First-principles data

## wurtzite GaN (P63mc), interstitial Rh, charge 0, spin 1/2, about C1 symmetry, nucleus: Ga with 4 N at 1.85 to 1.95 Å, 3.52 Å from the atom with the most spin
DD-PBE0 on HSE06 geometries results
remark: the isotropic part lacks core polarization
isotropic hyperfine parameter a(⁶⁹Ga): 55.0 MHz
Ga-69 dipolar hyperfine constant A$_{dip}$ (A∥ = A$_{iso}$ + 2A_dip): 6.48 MHz